Simulation summary

PBEsol run on tetragonal Ti₂V₂N (No. 123) (remark: doubtful: the cell and its end members may not have kept one structure) finished: ΔE_mix vs. Pm3̄m Ti₄N and Pm3̄m V₄N = -6.013 meV atom⁻¹